Computed values

| crystal | symmetry | case | theory | remark | result |
|---|---|---|---|---|---|
| tetragonal Y2O2Te | I4/mmm, No. 139 | - | GGA-PBEsol | doubtful | κ_L,c(300 K) 1.215 W/mK |
| rhombohedral LiICl2 | R-3m, No. 166 | - | GGA-PBEsol | doubtful: it relaxed to a cell whose proportions differ from the given one's by over 8% | volume per atom 33 Å^3/atom |
| ZnInAsSe | R3m | -1% biaxial strain in the (0001) plane | GGA-PBEsol | doubtful: the gap is so narrow that the bands may be crossed or inverted | calculated E_gap 0.0 eV |
| Cd3HgSeTe3 | Amm2 | - | GGA-PBEsol | - | formation energy -0.2 eV per atom |
| orthorhombic tantalum gallium carbide (Ta3GaC) | Cmcm, No. 63 | - | PET-OMAD-S (machine-learned potential) | - | G_H 101.7 GPa; aggregate Young's modulus Y (VRH) 262.0 GPa; ν (Hill average) 0.288; polycrystalline longitudinal elastic wave velocity v_l 4.872 km s⁻¹; polycrystalline transverse sound velocity 2.658 km s⁻¹; Debye temperature derived from elastic moduli 362.7 K |
| cubic aluminum niobium oxide (AlNbO4) | F-43m, No. 216 | - | HSE06+BSE | - | lowest direct exciton binding energy 2.928 eV; excitation energy of the lowest-lying bright excitonic state 4.158 eV; refractive index at λ = 589 nm from the Bethe–Salpeter equation 1.611 |
| rhombohedral Nb-Ru-Mo compound Nb3Ru2Mo2 | R-3m, No. 166 | - | PET-OMAD-S (machine-learned potential) | - | elastic constant C44 74.73 GPa; ν (Hill average) 0.351; polycrystalline longitudinal elastic wave velocity v_l 5.656 km s⁻¹; polycrystalline transverse sound velocity 2.711 km s⁻¹; Debye temperature derived from elastic moduli 363.2 K |
| hexagonal Zr-Cu-Sn compound ZrCu2Sn | P63/mmc, No. 194 | - | WC | - | density of electronic states g(E) within roughly 0.2 eV on either side of the Fermi level 0.252 states/eV per atom |
| trigonal rubidium sodium cadmium fluoride (RbNaCdF6) | P312, No. 149 | - | HSE06 hybrid DFT | - | volume per atom 20 Å^3/atom |
| ZnTiTeO6 | P312 | - | SevenNet-0 (machine-learned potential) | - | compression modulus 114 GPa |
| MoWN4 | Pmm2 | - | RPA@r2SCAN | - | mixing enthalpy with respect to P-6m2 MoN2 and P-6m2 WN2 -3.828 meV atom⁻¹ |
| cubic V-Ag compound VAg3 | Pm-3m, No. 221 | - | r2SCAN meta-GGA | - | volume per atom 17 Å^3/atom |